* LaNaP<sub>4</sub>O<sub>12</sub> in P2<sub>1</sub>/c: DFT-r2SCAN bulk modulus B 47 GPa
* GaSc<sub>6</sub>Se<sub>3</sub>S<sub>2</sub> in C2/m: DFT-r2SCAN electron occupation of the 3d subshell per scandium atom 1.9, barycentre of the filled part of the Sc 3d band referenced to the Fermi energy -3.04 eV, electron occupation of the 4s subshell per gallium atom 1.3, barycentre of the filled part of the Ga 4s band referenced to the Fermi energy -6.41 eV, electron occupation of the 4p subshell per gallium atom 2.7, barycentre of the filled part of the Ga 4p band referenced to the Fermi energy -1.58 eV
* Sn<sub>3</sub>Th<sub>5</sub> in P6<sub>3</sub>/mcm: DFT-r2SCAN (ρλ)_max (worst transport axis) 34.6 ×10⁻¹⁶ Ω m²
* Mg<sub>5</sub>Ba in P6/mmm: DFT-r2SCAN plasma frequency ω<sub>p</sub> 4.23 eV, root mean square (RMS) electron velocity on the Fermi surface 6.02 ×10⁵ m/s, ρ<sub>0</sub> × λ 17.5 ×10⁻¹⁶ Ω m², minimum unscreened plasma frequency 3.97 eV, ħω_p (max) 4.73 eV, ρλ product along the best axis 14.6 ×10⁻¹⁶ Ω m²
* Rh<sub>2</sub>MgGe<sub>2</sub> in I4/mmm: DFT-r2SCAN R(450 nm) 44 %, R(550 nm) 53 %, R(633 nm) 56 %, R(650 nm) 56 %
* PaCs<sub>2</sub>S<sub>3</sub> in C2/m: r2SCAN+rVV10 magnetic moment 0.0 μB/atom
* Fe2AlO2(BO3) in Pbam: r2SCAN+U electron effective mass m* 1.60 m0
* SnAg<sub>2</sub>LaSe<sub>4</sub> in P2/m: r2SCAN+rVV10 average Bader charge of Ag 0.38 e, average Bader charge of La 1.81 e, average Bader charge of Sn 1.06 e, average Bader charge of Se -0.91 e